- a-SiO₂ with 4.1 F/nm², etch step (*O)2SiF2 + CF3(g) → (*O)SiF2(CF3) + *O• (CF3• breaking the Si-O back bond, from the Si side; once the site has reacted with 1 HF), at a site where one Si atom starts bonded to F at 1.56, F at 1.57, O at 1.60, O at 1.60 Å, 1.45 nm² cell: r2SCAN+rVV10 (remark: one patch of a glass that a learned potential made; one site of one small amorphous model; the surface is metastable, as it has a lower form) ZPE(TS) − ZPE(adsorbed state) -0.06 eV, ZPE correction to E_TS (referenced to separated reactants) -0.04 eV, zero-point energy correction to the pre-reaction adsorption energy 0.02 eV, zero-point correction to ΔE_r, infinitely separated reactants to product -0.01 eV